Simulation summary

NaYbScS3 (C2/m, No. 12) by HSE06 → formation energy per atom -2.0 eV atom⁻¹